Simulation summary

B3LYP-D4/C-PCM with no outer waters gives the neutral complex [Cu(HPO4)(H2O)4] in water (square pyramidal, doublet, ligand bound by 1 phosphoryl O, protonated at phosphoryl O; ligand, in any protonation state: phosphate) a bond length from Cu to the ligand's phosphoryl O of 1.928 Å, a distance from Cu to the nearest coordinated water oxygen of 2.014 angstrom and a longest Cu–water bond distance of 2.298 angstrom.